DFT results

Formula; Space group; Case; Method; Result
PtHf2S6; #148; at 2 GPa; HSE06+D3(BJ); "calculated direct band gap 2.251 eV; optical transition energy (median) 4.630 eV"
CF4; C2/c; at 8 GPa; vdW-DF-C09; calculated direct band gap 10.48 eV
C3H9ISn; #11; -; HLE17; calculated direct band gap 4.423 eV
C6H8N2O2Te; P21/c; -; HISS; "calculated direct band gap 3.223 eV; directionally averaged hole effective mass (harmonic mean) 5.111 mₑ"
C14H14N4O4; P-1; -; GW (G0W0 from PBE); calculated direct band gap 4.282 eV
SnCl3F3Si; C2/m; -; r2SCAN+D3(BJ); calculated direct band gap 3.734 eV
BiY2SbO6; #146; -; r²SCAN; calculated direct band gap 3.791 eV
Al2YLaO6; #164; -; evGW0@r2SCAN; "calculated direct band gap 5.776 eV; optical transition energy (median) 12.12 eV"